Na₂AcInS₄ (space group Imma) by DFT-r2SCAN -> avg. Bader vol. (Na) 9.8 Å^3, avg. Bader vol. (In) 16.3 Å^3, avg. Bader vol. (Ac) 24.0 Å^3, avg. Bader vol. (S) 33.6 Å^3
CuMnPu₂O₈ (space group Cmmm) by r²SCAN+U -> avg. Bader vol. (Cu) 9.6 Å^3, avg. Bader vol. (Mn) 7.2 Å^3, avg. Bader vol. (Pu) 14.6 Å^3, avg. Bader vol. (O) 12.3 Å^3
C6H16CoN10O8 (space group P-1) by r²SCAN+rVV10 -> electric field gradient V_zz at Co 10.6 ×10²¹ V/m², electric field gradient asymmetry η at the cobalt nucleus 0.70, absolute value of the nuclear quadrupole coupling constant of cobalt 108 MHz, highest Co NQR frequency 21.9 MHz
HfTi₄In (space group Cmmm) by DFT-r2SCAN -> average QTAIM charge of Hf 0.21 e, average QTAIM charge of Ti 0.31 e, average QTAIM charge of In -1.45 e
VRh5Zn2 (space group I4/mmm) by DFT-r2SCAN -> NN Rh–Zn separation 2.62 angstrom, nearest-neighbour spacing d(Rh–Rh) 2.63 angstrom, NN V–Rh separation 2.63 angstrom
PtAu3Zn8 (space group Fmmm) by DFT-r2SCAN -> worst-axis resistivity scaling figure of merit ρ_0 × λ 13.3 ×10⁻¹⁶ Ω m²
SrPd₂Zn₉ (space group I4₁/amd) by DFT-r2SCAN -> avg. Bader vol. (Sr) 18.6 Å^3, avg. Bader vol. (Pd) 19.4 Å^3, avg. Bader vol. (Zn) 15.3 Å^3
Li₂Cu₃(SeO₃)₂(SeO₄)₂ (space group C2/c) by DFT-r2SCAN -> hole effective mass along the c axis 1.3 m_e, hole mass along the b-axis 14 m_e
ZrCr₂Al₅ (space group I4/mmm) by DFT-r2SCAN -> rigidity modulus 81.5 GPa, Young's modulus E 195 GPa, Poisson coefficient 0.20, density ρ 4.32 g/cm3, inverse volume compressibility 107 GPa, A^U 0.58
La₂Pd₄ZnAl₃ (space group P-4m2) by DFT-r2SCAN -> ω_p 4.02 eV, Fermi velocity v_F (rms) 4.12 ×10⁵ m/s, ρ_0 × λ 13.8 ×10⁻¹⁶ Ω m², lowest free-carrier plasma energy 2.67 eV, max. plasma freq. 4.54 eV, resistivity scaling figure of merit ρλ for the best axis 10.6 ×10⁻¹⁶ Ω m²
ordered NbTe₀.₅Se₁.₅ (space group P3m1) by r²SCAN+rVV10 -> formation energy -0.88 eV atom⁻¹
RaReO₄ (space group I4₁/a) by r²SCAN shifted to the HSE06 gap -> computed E_onset − E_g 0.08 eV, threshold energy for direct absorption of 10 per micrometer 5.71 eV, direct contribution to the absorption coefficient at 589 nm 0.00 per μm, theoretical maximum power conversion efficiency of a 0.5 μm thick solar cell from direct absorption 14.5 %
Sc₄Cu₂AgAl (space group R-3m) by DFT-r2SCAN -> volume-normalized absorption cross section of a small nanosphere in water (400–700 nm) 21 μm²/μm³, volume-normalized absorption cross section of a small nanosphere in water (700–1350 nm) 9.5 μm²/μm³
Mg₄Ag₃Al (space group P4/mmm) by DFT-r2SCAN -> unscreened Drude plasma frequency ħω_p 7.28 eV, lowest of the three principal unscreened plasma energies 7.11 eV, lowest volume plasmon energy E_p 9.46 eV, plasmonic quality factor −ε_1/ε_2 at 633 nm 1.5, solar absorptance of an opaque sample 18 %, T_vis of a 10 nm film 20 %
Mg2Pt3O8 (space group C2/m) by DFT-r2SCAN -> energy above the ground-state hull 35 meV atom⁻¹, atomisation energy per atom 4.66 eV atom⁻¹, density ρ 8.37 g/cm3, SOC-corrected formation energy -1.356 eV atom⁻¹
La₄CuGe₈ (space group Pmm2) by DFT-r2SCAN -> color coordinate L* 76, a* value 1, CIELAB b* (+ yellow, − blue) 3, C* (CIELAB color) 3